compound	space group	case	functional	result
orthorhombic Ni2Mo	No. 63	(001) surface, 6.2 Å thick film	WC	calculated band-gap energy 0.00 eV
monoclinic Pb2Cd2Rb3Cs	No. 6	-	PET-OMat-S (machine-learned potential)	compression modulus 9 GPa